Calculated properties

crystal  space group  system  functional  remark  result
AgGa6Sn  P4/mmm  -  r²SCAN+SOC  -  average DOS within approximately ±0.4 eV of the Fermi level 0.345 states/eV per atom
Au-Ag-In compound Au4Ag5In  -  (100) thin film, about 7 Å thick (on the ordered crystal's own axes), with Cu for the outermost Ag  r²SCAN  doubtful  average DOS within approximately ±0.2 eV of the Fermi level 0.295 states/eV per atom
Sr-Pt-Zn compound SrPtZn  P-62m, no. 189  (10-10) face, 12.5 Å film  r²SCAN+SOC  -  average DOS within approximately ±0.2 eV of the Fermi level 0.308 states/eV per atom
KTaO3  Cmmm  neutral O vacancy (site 3 of 3), 30-atom cell, from the pure elements  GGA-PBEsol  -  defect formation energy 6.24 eV
calcium cobalt manganese germanide CaCoMnGe2  I-4m2, no. 119  (100) face, 7.9 Å film  r²SCAN  -  net spin moment 0.86 μ_B/atom
V-Mo-Cr compound V2MoCr  Fm-3m, no. 225  (110) face, 8.4 Å film  r²SCAN+rVV10  -  E_surf 3.25 J m⁻²
Pb6Sn2Se7Te  Pm, no. 6  neutral Sn self-interstitial (Sn_i), 32-atom cell  GAM  -  calculated electronic gap between occupied and empty levels 0.065 eV
lanthanum palladium gold germanide La2PdAu3Ge4  P4mm, no. 99  substitutional In on the Au site (In_Au) (5-fold site), 1 in 12  r²SCAN  -  lattice parameter a 4.495 Å; unit cell dimension c 10.31 Å; average distance from the impurity site to the 5 nearest atoms 2.713 Å; relative change in volume per atom 1.019 %
CaAg4Zn2  I4/mmm  (100) surface, 10.4 Å film  GGA-PBEsol  -  E_surf 1.12 J m⁻²
KSrRhH6  F-43m  neutral H vacancy, 36-atom cell  DSH  -  calculated electronic gap between occupied and empty levels 2.961 eV; net spin magnetization integrated over the cell 1 μB; maximum site-projected spin moment 0.286 μB
Sr2CuCrO3S  P4/nmm  (100) surface, 3.9 Å film  GGA-PBEsol  -  net spin moment 0.38 μ_B/atom
laitakarite (Bi4Se3)  R-3m, no. 166  substitutional Be on the Bi site (Be_Bi) (3-fold site), 1 in 16  r²SCAN+rVV10  doubtful: the moment doesn't fit the electron count, so bands are partly filled on this k-mesh  net spin magnetization integrated over the cell 0.691 μB; maximum site-projected spin moment 0.104 μB
B5N3P2  R3m  neutral N vacancy (site 3 of 3), 40-atom cell  GGA-PBEsol  -  average DOS within approximately ±0.4 eV of the Fermi level 0.050 states/eV per atom
iron telluride Fe3Te4  R-3, no. 148  substitutional S on the Te site (S_Te) (3-fold site), 1 in 16  HSE  doubtful: the cells may be in different spin or electronic states, so their differences needn't come from the stated change  net spin magnetization integrated over the cell 32 μB; maximum site-projected spin moment 3.117 μB
Sr-Ir-Cu-Zn compound SrIrCuZn  R3m, no. 160  -  HSE  -  average DOS within approximately ±0.2 eV of the Fermi level 0.334 states/eV per atom; average vF 6.466 10⁵ m/s
Si3GeS4  C2, no. 5  -  EV93  -  calculated energy band gap 0.64 eV
Sr-Au-Zn compound SrAuZn3  I4mm, no. 107  neutral vacancy on the Sr sublattice (V_Sr), 25-atom cell  GGA-PBEsol  -  average DOS within approximately ±0.4 eV of the Fermi level 0.464 states/eV per atom
cesium platinum hydride Cs2PtH4  P42/mnm, no. 136  neutral vacancy on the H sublattice (V_H) (site 2 of 2), 28-atom cell  r²SCAN  -  calculated largest energy gap near the Fermi level 1.399 eV; calculated electronic gap between occupied and empty levels 1.082 eV
rubidium lithium iodide Rb3Li2I5  Immm, no. 71  -  PET-OMAD-S (machine-learned potential)  -  bulk modulus B 14 GPa
magnesium zinc selenide MgZnSe2  Cm, no. 8  -  GGA-PBEsol  -  formation enthalpy -0.93 eV/atom
Ca-Pd-In compound Ca4PdIn  C2/c, no. 15  (010) face, 13.8 Å film  r²SCAN  -  E_surf 0.54 J m⁻²
Ta-Co-Al-Ga compound Ta2Co12AlGa  I4/mmm, no. 139  -  GGA-PBEsol  -  ρ 10.71 g cm⁻³; mean nearest-neighbor separation 2.481 Å; lattice parameter a 5.092 Å; unit cell dimension c 13.94 Å; average nearest-neighbor distance around Ga (CN = 12) 2.489 Å; average nearest-neighbor distance around Al (CN = 12) 2.491 Å
InAl3As3Sb (11-20)  R3m, no. 160  4.2 Å film  SCAN+rVV10  doubtful: it includes the strain energy of another functional's geometry  E_surf 0.63 J m⁻²
Ca-Fe-Sn compound CaFeSn3  I4mm, no. 107  -  DFT-LDA  doubtful: it includes the strain energy of another functional's geometry  formation enthalpy -0.17 eV/atom